First-principles data

Compound & Symmetry & System & Method & Work function φ [eV] \\
\hline
Pd2Ni & I4/mmm & (100) surface, 4.1 Å film & DFT-HSE06 & 4.46 \\
UPdSn(10-10) surface & P63/mmc & 17.0 Å thick film & DFT-PBEsol & 4.70 \\
ZnPS3 & - & Ag substituting for Zn in a sheet, 1 in 6 & DFT-r2SCAN & 6.19 \\
TiTaMoRh(1 1 0) surface & F-43m & 6.6 Å thick film & DFT-HSE06 & 4.59 \\